DFT results

The etch reaction CuI(s) + CO(g) → CuI(CO)(g) of CuI bulk (F-43m) was studied in HSE06-D3(BJ)//r2SCAN+rVV10 (remark: only r2SCAN+rVV10 has a lab check's verdict), where its overall reaction energy per atom removed equals 1.17 eV.
The etch reaction HfF4(s) + 4 HNMe2(g) → Hf(NMe2)4(g) + 4 HF(g) of HfF$_4$ bulk (C2/c) was studied in RPBE//r2SCAN+rVV10 (remark: only r2SCAN+rVV10 has a lab check's verdict), where its overall reaction energy per atom removed equals 5.70 eV.
Within r2SCAN+rVV10, the etch reaction NiCl2(s) + PMe3(g) → NiCl2(PMe3)(g) of NiCl$_2$ bulk (R-3m) (remark: a structure isn't fully relaxed; another spin state is close in energy) is found to have an overall reaction energy per atom removed of 0.89 eV.
Within HSE06-D3(BJ)//r2SCAN+rVV10, the reaction Al* + 3 HCl(g) + pyridine(g) → Al vacancy holding 3 H + AlCl3(py)(g) (py = pyridine) at a top Al atom (originally bonded to 3 O) on unmodified α-Al$_2$O$_3$(0001) surface (1.37 nm² supercell) (remark: not checked against measurements) is found to have an overall reaction energy per atom removed of -3.03 eV.
Within ωB97M-V//r2SCAN+rVV10, the reaction Hf* + 4 Cl* + NMe3(g) → Hf vacancy + HfCl4(NMe3)(g) at a top Hf atom (originally bonded to 4 O and 3 Cl) on m-HfO$_2$($\bar{1}$11) chlorinated to 9.2 Cl per nm² (1.31 nm² supercell) (remark: not checked against measurements; includes the strain of a crowded layer; may include a rearrangement of the surface) is found to have an overall reaction energy per atom removed of 0.62 eV.
The reaction Zr* + 4 F* + HCl(g) → ZrF3Cl(g) + HF(g) at the added Zr atom (originally bonded to 6 F) on β-phase ZrF$_4$(100) with a single added ZrF$_4$ unit (1.54 nm² supercell) was studied in RPBE//r2SCAN+rVV10 (remark: r2SCAN+rVV10 missed its lab check on which materials etch), where its overall reaction energy per atom removed equals 0.03 eV.
The reaction Zn* + 2 F* + 2 CO(g) → Zn vacancy + ZnF2(CO)2(g) at a top Zn atom (originally bonded to 4 F and 1 O) on fluorinated wurtzite ZnO(10-10), with 11.9 F per nm² (1.34 nm² cell) was studied in r2SCAN+rVV10 (remark: not checked against measurements; the surface is metastable, as it has a lower form), where its overall reaction energy per atom removed equals 2.18 eV.
Within rev-vdW-DF2//r2SCAN+rVV10, the reaction Ti* + 4 F* + 4 Hhfac(g) → Ti vacancy + Ti(hfac)4(g) + 4 HF(g) at a top Ti atom (originally bonded to 4 O and 2 F) on fluorinated anatase TiO$_2$(101) surface bearing 10.3 F per nm² (1.16 nm² supercell) (remark: r2SCAN+rVV10 missed its lab check on which materials etch) is found to have an overall reaction energy per atom removed of 3.89 eV.
The reaction Ga* + 3 F* + 3 SiCl4(g) → Ga vacancy + GaCl3(g) + 3 SiFCl3(g) at a top Ga atom (originally bonded to 6 F) on GaF$_3$(01$\bar{1}$2) surface at a six-coordinate site (2.01 nm² supercell) was studied in RPBE//r2SCAN+rVV10 (remark: r2SCAN+rVV10 missed its lab check on which materials etch), where its overall reaction energy per atom removed equals -0.41 eV.
Within r2SCAN+rVV10, the etch reaction MgCl2(s) + 2 CO(g) → MgCl2(CO)2(g) of MgCl$_2$ bulk (R-3m) is found to have an overall reaction energy per atom removed of 1.77 eV.
Within ωB97M-V//r2SCAN+rVV10, the reaction Hf* + 4 F* + 2 HBr(g) → HfF2Br2(g) + 2 HF(g) at the added Hf atom (originally bonded to 6 F) on HfF$_4$(100) + 1 HfF$_4$ unit (1.52 nm² supercell) (remark: r2SCAN+rVV10 missed its lab check on which materials etch) is found to have an overall reaction energy per atom removed of 2.53 eV.
The etch reaction Cu(s) + HCl(g) + PMe3(g) → CuCl(PMe3)(g) + 0.5 H2(g) of elemental Cu in bulk form (Fm-3m) was studied in RPBE//r2SCAN+rVV10 (remark: only r2SCAN+rVV10 has a lab check's verdict), where its overall reaction energy per atom removed equals -0.55 eV.
The etch reaction 1/2 In2O3(s) + 3 HCl(g) + 2 NMe3(g) → InCl3(NMe3)2(g) + 1.5 H2O(g) of In$_2$O$_3$ bulk (Ia-3) was studied in rev-vdW-DF2//r2SCAN+rVV10 (remark: only r2SCAN+rVV10 has a lab check's verdict), where its overall reaction energy per atom removed equals -2.76 eV.
Within ωB97M-V//r2SCAN+rVV10, the reaction Sc* + 3 F* + C2H6(g) → Sc vacancy + ScF2(C2H5)(g) + HF(g) at a top Sc atom (originally bonded to 5 F) on fivefold site of ScF$_3$(100) (1.62 nm² supercell) (remark: r2SCAN+rVV10 missed its lab check on which materials etch; the vacancy's form may be peculiar to r2SCAN+rVV10) is found to have an overall reaction energy per atom removed of 8.01 eV.
The reaction Al* + 3 F* + 3 HBr(g) → AlBr3(g) + 3 HF(g) at the added Al atom (originally bonded to 5 F) on α-AlF$_3$ (01$\bar{1}$2) surface with one additional AlF$_3$ unit on it (1.92 nm² supercell) was studied in r2SCAN+rVV10 (remark: this method missed its lab check on which materials etch), where its overall reaction energy per atom removed equals 4.18 eV.
The reaction Pb* + 2 F* + Sn(acac)2(g) → Pb vacancy + PbF(acac)(g) + SnF(acac)(g) at a top Pb atom (originally bonded to 7 F) on (111) face of β-PbF$_2$ (1.35 nm² supercell) was studied in RPBE//r2SCAN+rVV10 (remark: r2SCAN+rVV10 missed its lab check on which materials etch; the vacancy's form may be peculiar to r2SCAN+rVV10), where its overall reaction energy per atom removed equals 2.25 eV.